Simulation summary

tetragonal ZrTiCuIn [#99] by DFT (r2SCAN) => intraband plasma frequency 2.48 eV, rms Fermi velocity ⟨v_F²⟩^(1/2) 3.01 ×10⁵ m/s, ρλ 25.1 ×10⁻¹⁶ Ω m², lowest Drude plasma frequency 1.61 eV, max. plasma freq. 2.81 eV, ρλ along the most favorable axis 19.3 ×10⁻¹⁶ Ω m²
cubic HfRhIrIn [#216] by DFT (r2SCAN) => magnetic moment at the Rh site 0.26 Bohr magnetons, magnetic moment at the Ir site 0.15 Bohr magnetons
NaSiBO4 [P63] by r2SCAN + spin-orbit coupling => spin splitting of the valence band 0.00 meV, SOC-induced conduction-band spin splitting 0.00 meV
Tl2Ag2ZrSe4 [C2/m] by r2SCAN+rVV10 => theoretical E<sub>g</sub>^dir (with SOC) 0.61 eV
hexagonal ScCo<sub>6</sub>Si<sub>6</sub> [#191] by DFT (r2SCAN) => intraband plasma frequency 3.71 eV, rms Fermi velocity ⟨v_F²⟩^(1/2) 4.68 ×10⁵ m/s, ρλ 17.7 ×10⁻¹⁶ Ω m², lowest Drude plasma frequency 2.03 eV, max. plasma freq. 5.74 eV, ρλ along the most favorable axis 7.61 ×10⁻¹⁶ Ω m²
rhombohedral UOSeBr [#160] by r2SCAN+rVV10 => electron effective mass in the ab plane 2.2 mₑ
trigonal Ra<sub>3</sub>Ta<sub>2</sub>VO<sub>9</sub> [#164] by r2SCAN+U shifted to the HSE06 gap => n<sub>o</sub>(589 nm) 2.39, c-axis refractive index at 589 nm 2.42
cubic MgRhPdSb [#216] by DFT (r2SCAN) => Rh 4d orbital occupancy per atom 8.8, occupied Rh 4d band centre relative to E<sub>F</sub> -2.39 eV, Pd 4d orbital occupancy per atom 9.5, occupied Pd 4d band centre relative to E<sub>F</sub> -3.64 eV, Sb 5s orbital occupancy per atom 1.6, occupied Sb 5s band centre relative to E<sub>F</sub> -10.74 eV
hexagonal Hf<sub>2</sub>VB<sub>6</sub> [#191] by DFT (r2SCAN) => average Bader charge of Hf 1.70 e, average Bader charge of V 1.27 e, average Bader charge of B -0.78 e
TiVPtZn [F-43m] by DFT (r2SCAN) => density of states at the Fermi level 0.023 per eV per atom
orthorhombic La<sub>2</sub>Ag<sub>3</sub>Au<sub>4</sub> [#69] by DFT (r2SCAN) => La 5d orbital occupancy per atom 2.3, occupied La 5d band centre relative to E<sub>F</sub> -2.82 eV, La 4f orbital occupancy per atom 0.2, occupied La 4f band centre relative to E<sub>F</sub> -2.83 eV, Ag 4d orbital occupancy per atom 9.8, occupied Ag 4d band centre relative to E<sub>F</sub> -4.98 eV
monoclinic C<sub>5</sub>H<sub>4</sub>O<sub>2</sub>N<sub>2</sub> [#4] by r2SCAN+rVV10 => second-order elastic constant C<sub>46</sub> -13.3 GPa
orthorhombic La<sub>4</sub>GaSn<sub>3</sub> [#25] by DFT (r2SCAN) => second-order elastic constant C<sub>44</sub> 27.7 GPa, second-order elastic constant C<sub>55</sub> 20.2 GPa, second-order elastic constant C<sub>66</sub> 61.9 GPa
Ca2Ag3InAl4 [P-4m2] by DFT (r2SCAN) => optical absorption per unit volume of a small spherical particle in water between 400 and 700 nm 21 μm²/μm³, optical absorption per unit volume of a small spherical particle in water between 700 and 1350 nm 5.9 μm²/μm³
monoclinic Ba<sub>2</sub>NiSb<sub>2</sub> [#12] by r2SCAN+rVV10 => unscreened free-carrier plasma energy ħω_p 1.92 eV, smallest eigenvalue of the unscreened plasma frequency tensor 0.76 eV, lowest plasmon frequency 10.79 eV, solar absorptance α<sub>s</sub> (opaque) 61 %, luminous transmittance of a 10 nm thick film 45 %, width of the photon-energy range with hyperbolic dispersion 0.38 eV
triclinic C<sub>10</sub>H<sub>10</sub>O<sub>3</sub> [#2] by r2SCAN+rVV10 shifted to the HSE06 gap => principal refractive index at 589 nm (46° from a) 1.53, refractive index (589 nm, 30° from c) 1.85, principal refractive index at 589 nm (44° from a) 2.57